Formula & Symmetry & System & Method & Density of states within about 0.4 eV of the Fermi level [states/eV per atom] \\
\hline
AuCu3Zn4 & P4/mmm & neutral Cu-on-Au antisite, 32-atom cell & r2SCAN meta-GGA & 0.247 \\